DFT results

| compound | space group | case | theory | d_min(N–Ga) at the defect [angstrom] |
|---|---|---|---|---|
| beta-Ga2O3 | C2/m | N on O's site, charge -1, at a 4-fold site of O, Cs symmetry | RPBE at r2SCAN's lattice | 1.846 |